Computed values

transition-state theory on rev-vdW-DF2//r2SCAN+rVV10 gives an inhibitor layer of trimethylamine (bound by NMe3 → NMe3*) on amorphous HfO2 with 6.7 OH per nm² (1.19 nm² cell, 0.8 molecules per nm²) (remark: r2SCAN+rVV10 missed its lab check on layers' densities and losses; one patch of a glass that a learned potential made; this layer may not form) a common logarithm of k$_{des}$ in s⁻¹ for the molecularly adsorbed species leaving intact at 150 °C of 7.0, a common logarithm of k$_{des}$ in s⁻¹ for the molecularly adsorbed species leaving intact at 250 °C of 9.0, a common logarithm of k$_{des}$ in s⁻¹ for the molecularly adsorbed species leaving intact at 350 °C of 10.3 and a common logarithm of k$_{des}$ in s⁻¹ for the molecularly adsorbed species leaving intact at 450 °C of 11.2.
PBEsol on r2SCAN geometries predicts that a Cu atom occupying a Ti lattice site in hexagonal titanium diboride [P6/mmm, hexagonal] (remark: not checked against measurements; may not be converged with the cell's size) has an E$_{sol}$(Cu), μ_Cu = E$_{bulk}$(Cu), μ_Ti = E$_{bulk}$(Ti) of 5.20 eV.
r2SCAN+rVV10 gives a C atom (bonded to 2 H and 2 C) of intact adsorbed Si(nPr)Cl3 on Ru(0001)-p(2×2)-O (θ = 1/4, hcp sites) (surface coverage 0.99 nm⁻²) (remark: at best metastable, as a reacted form is lower) a bonded C–H distance of 1.09 Å, a shortest C-C bond distance of 1.52 Å, a longest C-C bond distance of 1.53 Å and a Δz above the uppermost heavy atom of the adsorbate-free surface of 2.5 Å.
r2SCAN+rVV10 predicts that the reaction Si-OH + NH3 → Si-NH2 + H2O of one molecule with one Si-OH bond in SiO$_{2}$ (amorphous, Si:OH = 6:1, model formula Si$_{36}$O$_{75}$H$_{6}$) (cleavage of one 1.61 Å bond chosen for a low-lying transition state, between an attacked Si bonded to 4 O and a leaving O bonded to 1 H and 1 Si with a bond angle of 125°) (remark: the glass is a bond-switching model; rough, as the saddle's unstable mode wasn't resolved) has a ΔZPE‡ relative to the separated gas molecule and glass host of 0.14 eV.
HSE06 predicts that an O vacancy occupied by a single H atom in amorphous In-Ga-Zn-O (In:Ga:Zn = 2:3:1) (mean over 3 sites with 1 In + 2 Ga + 1 Zn around the site) (remark: a learned potential made the glass; not checked against measurements; leaves out levels buried in the valence band; some of its traps are shallow in r2SCAN, and may ionise in a larger cell) has a position of the filled Kohn-Sham defect state relative to the CBM, q = -1 of -1.09 eV.
ωB97M-V//ωB97X-D3(BJ) gives the post-reactive complex in the gas-phase abstraction reaction of GaF$_{3}$ with SiH$_{3}$ to give GaF$_{2}$ and SiH$_{3}$F (multiplicity: doublet) (remark: not checked against measurements) a ΔH_298 with respect to the isolated reactants of -161.4 kJ/mol.
HSE06 predicts that H in an interstitial position in zinc-blende boron nitride (charge 0, spin 1/2, about C3v symmetry, nucleus: N with 4 B at 1.51 to 1.57 Å, 1.51 Å from the atom with the most spin, mean of 3 alike) has a smallest-magnitude principal value of the ¹⁴N hyperfine tensor of -1.91 MHz, a nitrogen-14 hyperfine interaction tensor eigenvalue with the middle absolute value of -5.86 MHz, a ¹⁴N HFC tensor principal value of greatest magnitude of -6.74 MHz and a core contribution to A$_{iso}$(¹⁴N) of -0.06 MHz.
ωB97M-V//ωB97X-D3(BJ) predicts that the gas-phase reaction Mo(cyclo[CH2CHCHCHCHCHCH])(CO)2 + Si(OH)(NH2)3 → MoH(cyclo[CH2CHCHCHCHCHCH])(OSi(NH2)3)(CO)2 (second reactant: a molecular model of a silanol on nitride; surface modeled: silicon nitride) (remark: not checked against measurements) has an enthalpy of activation at 298 K (singlet pathway, from separated reactants) of 5.5 kJ/mol.
LAK on r2SCAN geometries predicts that an In atom (neighbours O at 2.02, 2.05 and 2.07 Å; nearest metal Zn at 3.10 Å; 1.91 Å from the defect) with the most spin in its sphere at an O vacancy (charge +1; the missing O was bonded to 1 In and 2 Zn; nearest metals Zn at 1.8 Å, In at 1.9 Å, Zn at 1.9 Å, Zn at 2.9 Å and In at 3.0 Å) in non-crystalline In–Ga–Zn oxide with [In]:[Ga]:[Zn] = 1:1:4 (remark: not checked against measurements; a learned potential made the glass; the isotropic part lacks core polarization; this form is never the stable one in HSE06) has a ¹¹⁵In hyperfine tensor average (A$_{xx}$ + A$_{yy}$ + A$_{zz}$)/3 of 1149 MHz, a smallest-magnitude principal value of the ¹¹⁵In hyperfine tensor of 1077 MHz, a principal hyperfine parameter A$_{ii}$ of ¹¹⁵In (second largest in magnitude) of 1078 MHz and a largest-magnitude principal value of the ¹¹⁵In hyperfine tensor of 1292 MHz.
PBE0-D3(BJ)//ωB97X-D3(BJ) gives gaseous InMe2(NCO) (name: (isocyanato)dimethylindium) (remark: not checked against measurements) an IE_v of 9.35 eV, an adiabatic ionization energy (AIE) of 8.84 eV, an adiabatic electron affinity E$_{ea}$ of 0.96 eV and a VDE (anion) of 1.88 eV.
r2SCAN+rVV10 predicts that the reaction MoCp2H2 → MoH(C5H5)2* + H* (opening one of the surface's Si-Si bonds; MoCp2H2 = bis(cyclopentadienyl)dihydridomolybdenum) on Si(100)-2×1:H, with a single H on every dimer atom (1.18 nm² surface unit cell) has a length of the new Mo-Si bond in the product of 2.65 Å and a length of the new H-Si bond in the product of 1.49 Å.
r2SCAN on r2SCAN+rVV10 geometries gives a C atom (in C4F3; bonded to 2 C, and to Ru of the surface) of reacted hexafluorobutadiene (split into 3 × F (on Al and Ru) and C4F3 (on Al and Ru)) on bare, unpassivated (110) RuAl (surface coverage 1.00 nm⁻²) (remark: other products may be lower) a ground-state q$_{Bader}$(C) of -0.19 e, a Bader charge on C in the core-hole state, including the charge of the hole of -1.31 e and a gain in QTAIM electron population of the adsorbate due to the core hole (exaggerates the charge transfer) of 0.77.
r2SCAN with semicore states gives an O atom (bonded to 1 Ga and 2 Zn at 1.80 to 2.01 Å) in amorphous InGaZnO4 of low density (4.75 g/cm³) (defect-free, quenched sample 6) (remark: such values missed their lab check; a learned potential made the glass) a NQCC C_Q for ¹⁷O of 4.03 MHz.
rev-vdW-DF2 gives the reaction Mo((CH3)3CN)(N(CH3)2)* → Mo((CH3)3CN)* + N(CH3)2* on Mo(110) (remark: this method puts whole depositions too far uphill; a bond is so stretched that an adsorbate may be little more than its pieces; a ligand is bound by another atom than usual) an energy of reaction with all species adsorbed separately of -0.11 eV.
r2SCAN on HSE06 geometries gives Cu on Ti's site in anatase TiO2 [I41/amd] (charge -1, spin 1, about D2d symmetry, nucleus: O with 2 Ti at 1.90 to 1.91 Å and 1 Cu at 1.99 Å, 1.99 Å from the atom with the most spin, mean of 2 alike) (remark: in a test radical the isotropic part was over 25% off the all-electron value) an isotropic hyperfine parameter a for ¹⁷O of -28.0 MHz and an anisotropic ¹⁷O hyperfine coupling constant b (A∥ = a + 2b) of -14.4 MHz.
r²SCAN predicts that an O atom (bonded to 1 In and 2 Ga at 1.85 to 2.10 Å) in amorphous oxide of In and Ga in the atomic ratio 1:5 (quenched sample no. 2, free of defects) (remark: such values missed their lab check; a learned potential made the glass) has a NQCC C_Q for ¹⁷O of 4.74 MHz and a η$_{Q}$ of 0.19.
optB88-vdW//rev-vdW-DF2 gives CH$_{3}$I adsorbed on the Co/Si-terminated CoSi$_{2}$(110) surface (remark: the same calculation in rev-vdW-DF2 missed its lab check on binding energies) a harmonic Gibbs free energy of adsorption at 10 Pa and 200 °C of 0.26 eV, a harmonic Gibbs free energy of adsorption at 10 Pa and 300 °C of 0.49 eV and a harmonic Gibbs free energy of adsorption at 10 Pa and 400 °C of 0.70 eV.
transition-state theory on optB88-vdW//r2SCAN+rVV10 predicts that the reaction MoF6 → MoF5* + F* at a full inhibitor layer of 3-hexyne (bound by hexyne → C6H9* + ½ H2; 2.8 per nm²), less one molecule per cell, on pristine (100) surface of TiN (cell footprint 1.78 nm², gas pressure set to 10 Pa) (remark: not checked against measurements; an unconfirmed saddle; its electronic state is in doubt; with estimated vibrations) has an activation energy for reaction out of the adsorbed state from the Arrhenius equation at 400 °C of 0.49 eV, a log10(k/s⁻¹) from the adsorbed state at 400 °C of 9.6, a base-10 logarithm of the reverse rate coefficient in s⁻¹ at 400 °C of -2.0 and a log10 of the reaction probability at 400 °C of 0.0.
rev-vdW-DF2 predicts that the band of the torsion of OH bonded to Si (mixed with the rock of CH3 bonded to N; the highest in wavenumber of 3 such; one mode per cell) at the reacting site after the step O-H* + SiMe2(NMe2)2 → O-SiMe(NMe2)2* + CH4 on (101)-oriented alpha-cristobalite SiO$_{2}$ with 4.9 Q3 Si-OH surface sites per nm² (1.6 nm² supercell) (remark: such values missed their lab check in r2SCAN+rVV10; the product may have lower forms) has a band position (harmonic approximation) of 986 cm⁻¹.
PBEsol ΔSCF on HSE06 geometries predicts that an N atom (bonded to 2 Al at 1.91 Å and 2 Ga at 1.97 Å; 1.0 Å into the Al0.5Ga0.5N from the interface at the Ga face (0001) of GaN) in a stack of Al$_{0.5}$Ga$_{0.5}$N coherently grown on (0001)-oriented GaN (remark: atoms' shifts narrowly missed their lab check; one small model of the interface; the alloy is an ordered stand-in; includes this model's interface dipole) has an E$_{B}$ − ⟨E$_{B}$⟩ for N 1s (average taken inside the GaN) of -0.01 eV, an initial-state shift ΔE$_{B}$ of the N 1s level relative to its mean in the interior of the GaN of -0.24 eV and a final-state (relaxation) component of the N 1s chemical shift referenced to the mean peak position inside the GaN of 0.23 eV.
rev-vdW-DF2 gives the reaction CH3C(CH3)NCCH* → CH3C(CH2)NCCH* + H* on Co/Si-terminated CoSi(100) (remark: this method missed its lab check) an E$_{TS}$ − E$_{IS}$, with the adsorbed reactant as initial state of 0.41 eV and an apparent activation energy relative to the gas-phase reactant of -2.23 eV.
r²SCAN predicts that an O atom (bonded to 4 In; 2.81 Å from the defect) at interstitial H (charge -1; as a hydroxyl; nearest metals In at 2.4 Å, In at 2.4 Å, In at 2.5 Å, In at 2.9 Å and Ga at 3.0 Å) in non-crystalline In–Ga–Zn oxide with [In]:[Ga]:[Zn] = 4:1:1 (remark: such values missed their lab check; a learned potential made the glass; metals trap two of the electrons, and in HSE06 such forms are almost never as stable as charge +1; includes a lasting rearrangement of the glass) has a NQCC C_Q for ¹⁷O of -2.29 MHz and a η$_{Q}$ of 0.42.
HSE06 on r2SCAN+rVV10 geometries predicts that monolayer CuInP$_{2}$S$_{6}$ in the CuInP$_{2}$S$_{6}$-type structure (-2% isotropic in-plane strain, structural relaxation from a polar state, polarization directed upward) (remark: not checked against measurements) has a VB edge position at Γ relative to E$_{vac}$ on the upper side of -6.409 eV and a conduction band edge at Γ with respect to the vacuum level above the slab of -3.413 eV.
optB88-vdW//rev-vdW-DF2 gives Ta(NH$_{2}$)Cl$_{3}$* → Ta(HCl)(NH)Cl$_{2}$* on the N-terminated ε-TaN(10$\bar{1}$1) surface (remark: this method puts whole depositions too far uphill) an energy of reaction with all species adsorbed separately of 1.15 eV.
LC-ωPBE-D3(BJ)/SMD//B3LYP-D4 gives the aqueous cleavage of the Sn-O bond of Sn(OH)3-OIn(OH)2(H2O) (a cluster model of an oxide of In, Ga, Zn or Sn, such as IGZO or ITO) by H2O2 (keeping its O-O bond) (extra explicit waters: 3, etchant: 1 M, path: new group binds to the metal first) (remark: this method missed its lab check; the metal has fewer neighbors than in many solids, so may react far more easily than its film; the metal may hold too few waters; ωB97M-V's barriers on metals are below measured ones; forms with a further bridge, which can be much lower, were left out) a Gibbs energy of activation at 25 °C taken as the largest increase from the reactants or any preceding minimum of 45.7 kJ/mol and a common logarithm of the transition-state theory (TST) rate per bond per second in 1 molar etchant at 25 °C of 4.8.
a collision-limit estimate on PBE0-D3(BJ) with Lindemann falloff predicts that the gas-phase reaction Al(C2H5)F2 → Al(CH2)F2 + CH3 (remark: not checked against measurements) has an upper bound on the rate constant as log10(k/s⁻¹), 300 °C, 100 Pa N$_{2}$ of -12.8.
PBE0-D3(BJ)//ωB97X-D3(BJ) gives the gas-phase dissociative electron attachment e⁻ + (CF3)2CHOH → CF3CHOH + CF3⁻ (parent molecule: hexafluoroisopropanol) (remark: not checked against measurements) a thermochemical onset at 0 K of 2.07 eV.
LAK + defect scattering theory predicts that an Al antisite on the Mo site in cubic intermetallic Mo$_{3}$Al [Pm$\bar{3}$n, cubic] (remark: not checked against measurements) has a residual resistivity per atomic percent in the dilute limit of 32.2 μΩ cm per at.%.
optB88-vdW//rev-vdW-DF2 predicts that the surface reaction Si$_{3}$H$_{8}$(ads) + F(ads) → SiH$_{3}$SiH$_{2}$SiH$_{2}$(ads) + HF(ads) on Si-terminated IrSi(011) (lattice parameters b < a < c) (remark: not checked against measurements; an adsorbate has partly split) has an energy of reaction with all species adsorbed separately of -0.21 eV.
r²SCAN gives a Zn atom (bonded to 4 O at 1.88 to 2.09 Å) in non-crystalline In–Ga–Zn oxide with [In]:[Ga]:[Zn] = 1:2:1 (quenched sample no. 2, free of defects) (remark: such values missed their lab check; a learned potential made the glass) a ⁶⁷Zn NQCC (C_Q) of 23.7 MHz and a η$_{Q}$ of 0.74.
transition-state theory on ωB97M(2)//PBE0-D3(BJ) predicts that the gas-phase reaction Si(nPr)(OMe)3 + NH3 → Si(nPr)(NH2)(OMe)2 + MeOH (remark: not checked against measurements; the barrier from the reactants' complex may be much higher) has a log10(k′/s⁻¹), with k′ the pseudo-first-order rate constant at 100 Pa co-reactant and 200 °C of -12.7, a log10(k′/s⁻¹), with k′ the pseudo-first-order rate constant at 100 Pa co-reactant and 300 °C of -10.1 and a log10(k′/s⁻¹), with k′ the pseudo-first-order rate constant at 100 Pa co-reactant and 400 °C of -8.3.
rev-vdW-DF2 gives the reaction Ni(iPr-amd)* → Ni(CH3CH(CH2)NC(CH3)NCH(CH3)CH3)* + H* on Al/Ni-terminated NiAl(110) (iPr-amd: N,N'-diisopropylacetamidinate) (remark: the barrier may be too low, as DFT didn't follow the whole path) a transition-state C–H bond length for the bond being broken of 1.58 Å, a ν$_{imag}$ of the transition state (magnitude, slab frozen) of 846 cm⁻¹, a transition-state net Bader charge of the adsorbate of -0.94 e and a zero-point energy correction to the forward activation energy of -0.16 eV.